When a freestanding (100)-oriented antipolar Pbca Hf0.5Zr0.5O2 thin film with a thickness of 6 cation layers (indexed on a 10.0 × 5.2 × 5.1 Å cell, Hf and Zr in alternate planes, in-plane lattice relaxed, with areas as cut, bare) is calculated with r2SCAN+rVV10 (remark: the same calculation in HSE06 missed its lab check; the k-mesh can miss a band edge), the E_vac − E_VBM(bulk) averaged over both surfaces is 7.94 eV. When a free-standing (100) film of 5 cation layers cut from tetragonal (P42/nmc) ZrO2 (indexed on a 3.6 × 3.6 × 5.2 Å cell, bare) is calculated with r2SCAN+rVV10 (remark: the same calculation in HSE06 missed its lab check; the k-mesh can miss a band edge), the E_vac − E_VBM(bulk) averaged over both surfaces is 6.06 eV.